First-principles data

[CCSD(T)//ωB97X-D3(BJ)] reaction AlH3(NH3)(g) + e⁻ → AlH2(NH3)⁻(g, weakly bound fragment complex) + H(g) (remark: not checked against measurements): reaction threshold energy from thermochemistry at 0 K = 3.40 eV
[r2SCAN+rVV10] clean W(110) surface, reaction Hf(NMe2)4 → C8H23HfN4* + H* (by C-H scission; Hf(NMe2)4 = tetrakis(dimethylamido)hafnium) at a full inhibitor layer of aniline (bound by aniline → C6H6N* + ½ H2; 2.0 per nm²), less one molecule per cell,, 1.48 nm² cell (remark: not checked against measurements; an unconfirmed saddle): saddle-point energy relative to the isolated reactants = -2.09 eV, E_TS − E_IS, with the adsorbed state as initial state (IS) = 0.41 eV, ΔE_TS, inhibited minus uninhibited surface, each at its best site = 1.53 eV
[ωB97M-V/SMD//B3LYP-D4 with 12 explicit outer waters] the aqueous equilibrium [MoO3F2(H2O)]²⁻ + HF ⇌ [MoO2F3(OH)]²⁻ + H2O (remark: not checked against measurements, and ωB97M-V/SMD's mean absolute error on binding constants is 1.8 log units): log K value for the reaction at 25 °C = 1.5, Δ_rG° at 25 °C = -8.3 kJ/mol
[DFT-r2SCAN] F on O's site in amorphous In-Ga-Zn oxide (In:Ga:Zn = 3:1:1), at an O site originally bonded to In at 2.12 Å, In at 2.24 Å, In at 2.34 Å, In at 2.37 Å, Fermi level at the conduction band minimum, against ½F2 and ½O2 (remark: a learned potential made the glass; not checked against measurements; one site in one model; the ion has left its site, so it's more like an interstitial near a neutral vacancy; in a larger cell the conduction band may take its electrons): formation energy in charge state -1 = 0.76 eV
[HSE06 + Boltzmann transport with a constant mean free path] Os4LaB4 (P4_2/n), r2SCAN structure (remark: the same calculation in r2SCAN missed its lab check): apparent carrier concentration from the magnitude of the mean Hall coefficient at 295 K = 1.18 ×10²² cm⁻³, Hall mobility per nanometre of carrier mean free path (T = 295 K) = 2.55 cm²/Vs
[r2SCAN-D4//ωB97X-D3(BJ)] gaseous NiF3, name: nickel trifluoride (remark: not checked against measurements; the double hybrid and the other functionals disagree; not a one-electron transition, so may not be a spectrum's first strong band): VIE = 12.54 eV
[LAK on r2SCAN geometries] a-InGaZnO (In:Ga:Zn = 3:1:2), H atom (neighbours In at 1.76 Å (which has 3 O), In at 2.29 Å (5 O); nearest O at 2.50 and 3.04 Å) at an O vacancy holding two H (charge +2; as one H on metal and a hydroxyl; the missing O was bonded to 2 In and 1 Ga; nearest metals In at 2.1 Å, In at 2.4 Å, Ga at 2.4 Å, Ga at 3.2 Å and Zn at 3.5 Å) (remark: such values missed their lab check, which had only other elements; a learned potential made the glass): C_Q (e²qQ/h) of ²H = 0.065 MHz, quadrupolar asymmetry = 0.10
[DFT-HSE06] a vacancy of S beside a vacancy of S across the layer in free-standing monolayer GeS (puckered) (remark: an unsure charge correction; such values missed their lab check): ε(2−/−) − E_v = 2.34 eV, E_c − ε(2−/−) = 0.12 eV, absolute (-1/-2) transition level (vacuum level = 0) = -3.25 eV
[r2SCAN with HSE06 band edges] ordered Hf0.5Zr0.5O2 (P-1), zirconium-site gallium, an ordered alloy, with the pure elements as reservoirs (remark: not checked against measurements): defect formation enthalpy with the Fermi energy at midgap = 6.34 eV, favoured charge state with the Fermi energy at the middle of the band gap = -1 e
[DFT-r2SCAN] (41-51) twin boundary in WC-type WC (remark: not checked against measurements): GB energy = 3.892 J m-2, excess volume divided by interface area, δV = 0.31 Å
[DFT-HSE06] Nb on Mo's site in free-standing monolayer MoSSe (Janus 2H) (remark: such sites, shapes and spins missed their lab check): distance from Nb to the nearest S atom, charge state q = +1 = 2.42 Å, net Bader charge of Nb in the +1 charge state = 1.66 e, N_↑ − N_↓ (q = 0) = 1 μB, distance from Nb to the nearest S atom, charge state q = 0 = 2.41 Å, net Bader charge of Nb in the 0 charge state = 1.64 e, N_↑ − N_↓ (q = -1) = 0.0 μB
[optB88-vdW//rev-vdW-DF2] cleavage of adsorbed COH into OH* and C* at the γ-TiAl(110) surface terminated by Al atoms (remark: not checked against measurements): reaction energy E_rxn, non-interacting separate adsorbates = -1.62 eV
[DFT-HSE06] near-interface Si_C defect in SiO2/4H-SiC(11-20), 6.8 Å into the 4H-SiC from interface 2, at a site bonded to 4 Si (remark: one site in one model): net spin magnetic moment in charge state +2 = 2 μB, shortest bond length of the Si atom, to Si, charge state +2 = 2.164 Å, intrinsic atomic orbital (IAO) partial charge of Si in charge state +2 = -0.01 e, highest Hirshfeld atomic spin density, on Si, q = +2 = 0.42 μB
[DFT-PBEsol] PtAl2 (Fm-3m), Pt-Al divacancy (remark: the same calculation in r2SCAN missed its lab check on diffusion in compounds): migration energy ΔE_m = 0.96 eV, diffusion activation energy Q, E_f + E_m, stoichiometric composition at 300 °C = 4.39 eV
[ωB97X-D3(BJ)] gaseous AsH(OMe), name: hydrido(methoxo)arsenic: central atom–ligand distance d(As–H) = 1.534 Å, R_As–O = 1.776 Å, bond angle ∠(H–As–O) = 96 deg
[RPBE on rescaled r2SCAN geometries] copper (Cu) (Fm-3m), suspended (100)-oriented film, 3.04 nm in thickness,, 17 atomic layers, 300 K, current along [011] (remark: not checked against measurements): width-normalised ballistic conductance for a chemical potential shift of -0.2 eV = 42.7 G₀/nm, width-normalised ballistic conductance for a chemical potential shift of -0.1 eV = 43.1 G₀/nm, width-normalised ballistic conductance for a chemical potential shift of +0.1 eV = 45.5 G₀/nm, width-normalised ballistic conductance for a chemical potential shift of +0.2 eV = 45.6 G₀/nm
[rev-vdW-DF2] the reaction O2* → 2 O* on Si-terminated tetragonal WSi2(112) (remark: this method missed its lab check; it probably has a faster way to split; no saddle, as the path falls straight to the products; a reactant or product has no intact minimum): E_max of the proposed path vs. gas-phase reactant = -2.93 eV
[r2SCAN ΔSCF] zircon-type hafnium(IV) silicate, hydrogen interstitial, charge -1, atom: Si with 1 H at 1.60 Å and 4 O at 1.66 to 1.72 Å, 1.6 Å from the defect (remark: such values missed their lab check; the frozen core may make Si's shifts 10 to 20% too large): ΔE_B(Si 2p) relative to the perfect crystal = -0.67 eV, initial-state contribution to the Si 2p core-level shift relative to the perfect crystal = -0.39 eV, screening contribution to the Si 2p binding-energy shift with respect to the pristine crystal = -0.28 eV
[rev-vdW-DF2] free-standing monolayer MoS2 (2H) under 2% biaxial compression (remark: such values missed their lab check): vacuum-referenced valence band maximum = -6.07 eV
[r2SCAN+rVV10 on r2SCAN geometries] adsorbate-free NiO(100), recoil ejection of O from the surface, kick along the outward normal to the O atom, which has 5 O-Ni bonds to the surface and is outermost, 1.38 nm² cell at 0 K (remark: not checked against measurements): ΔE for removal of neutral O to infinity (all atoms frozen) = 7.05 eV
[optB88-vdW//rev-vdW-DF2] elementary step SiCl3CH2CHCH2* → CH2CHCH2* + SiCl3* on Si-terminated IrSi(011) (b < a < c setting) (remark: the same calculation in rev-vdW-DF2 missed its lab check): activation barrier relative to the adsorbed reactant = 1.41 eV, transition-state level on the energy profile, with the gas-phase reactant as zero = 0.12 eV
[ωB97X-D3(BJ)] gaseous ReO3(OH), name: hydroxotrioxorhenium: shortest centre–ligand Re–O bond distance = 1.690 Å, maximum Re–O distance (central atom to ligand) = 1.866 Å, smallest oxygen–rhenium–oxygen angle = 107 deg, θ_max(O–Re–O) = 110 deg
[PBEsol on HSE06 geometries] indium gallium zinc oxide (InGaZnO4) (P2/m), oxygen-site sulfur, Ga and Zn ordered in rows, charge +1, spin 1/2, on the O site with 2 Ga and 2 Zn at a mean 2.03 Å, about Cs symmetry, nucleus: S with 2 Ga at 2.25 Å and 2 Zn at 2.27 to 2.46 Å, part of the defect and with the most spin (remark: this charge is never the stable one; the isotropic part lacks core polarization): A_iso(³³S) = 25.0 MHz, ³³S axial hyperfine coupling constant b (where A∥ = a + 2b) = 46.6 MHz
[B3LYP-D4/C-PCM] the fourth transition state in the aqueous cleavage of the Hf-O bond of Hf(OH)2F-OHf(OH)3 (a cluster model of HfO2) by H2O2 (keeping its O-O bond), 3 further explicit waters, etchant at 1 mol/L, a path on which the metal first binds the new group; at this point: Hf-O forms and H transfer: r(Hf–O_leaving) = 2.366 Å, imag. freq. (abs. value) = 563 cm^-1, length of the forming Hf–O bond = 2.169 Å, angle of the bond being formed to the leaving-group bond = 83 deg